Crystal  System  Theory  Shortest Cl···H contact between neighbouring molecules [Å]
solid C6H18Cl2NSbSi2 (SMILES C[Si](C)(C)[N]([Sb]([Cl])[Cl])[Si](C)(C)C)  molecular P32 phase with a 9-formula-unit primitive cell  rev-vdW-DF2  2.72